Simulation summary

CuAg2TaSSe3 (Cm)
functional: HSE06 hybrid DFT
computed Eg: 2.51 eV

YRh3Sn2 (P6mm), bismuth dopant on a tin site, on 1 of 12 sublattice sites
functional: HSE06 hybrid DFT
density of electronic states g(E) within roughly 0.4 eV on either side of the Fermi level: 0.233 states/eV per atom

Ti2WAl9 (Fmmm)
functional: DFT-LDA
density of electronic states g(E) within roughly 0.4 eV on either side of the Fermi level: 0.294 states/eV per atom
E_mix (ref. TiAl3 and WAl3, both I4/mmm): -38.72 meV/atom

Ba2Sr2Se3Te (I4/mmm)
functional: r2SCAN meta-GGA
shear modulus (VRH average): 23.69 GPa
Hill-averaged Young's modulus: 58.94 GPa
single-crystal elastic constant C11: 87.10 GPa
single-crystal elastic constant C12: 12.46 GPa
single-crystal elastic constant C13: 13.46 GPa
single-crystal elastic constant C33: 92.90 GPa